RPBE//r2SCAN+rVV10 run on β-Ga₂O₃(010) surface without terminating groups, etch step (*F)(*O)2(*OH)GaF2 → the surface without it + GaF3(g) (GaF3 leaving; once the site has reacted with 3 HF), simulation box with 1.37 nm² in-plane area (remark: not checked against measurements; it's only for a move to another site; the saddle may be that of another motion; the surface is metastable, as it has a lower form) finished: kinetic barrier = 1.08 eV, Ea,rev (from adsorbed products) = 1.00 eV
RPBE//r2SCAN+rVV10 run on α-cristobalite SiO2(101) with 4.9 single silanols per nm², reaction O-SiH2Me* + H2O → O-SiHMe(OH)* + H2 (co-reactant's ligand exchange; following O-H* + SiH3Me → O-SiH2Me* + H2; the grafted Si is bonded to one O of the surface), 1.63 nm² cell (remark: r2SCAN+rVV10 missed its lab check on barriers) finished: Ea (from the adsorbed state) = 1.44 eV, transition-state energy relative to the separated reactants = 1.17 eV, activation barrier for the reverse reaction, starting from the adsorbed products = 2.22 eV